First-principles data

With HSE06, we obtain for Ca incorporated on the Si sublattice (Ca_Si) in ZrSiO4 (#141) (remark: this charge state isn't settled) a distance from the Ca atom to its nearest neighbour, O (charge +4) of 2.20 Å, a displacement of the Ca atom from the lattice site (charge +4) of 1.68 Å, a distance from the Ca atom to its nearest neighbour, O (charge +3) of 2.09 Å, a displacement of the Ca atom from the lattice site (charge +3) of 1.43 Å, a distance from the Ca atom to its nearest neighbour, O (charge +1) of 2.04 Å and a displacement of the Ca atom from the lattice site (charge +1) of 1.35 Å.

With r²SCAN, we obtain for Ca on Ce's site in ceria (CeO2) (Fm-3m) a distance from the Ca atom to its nearest neighbour, O (charge +1) of 2.26 Å and a displacement of the Ca atom from the lattice site (charge +1) of 0.35 Å.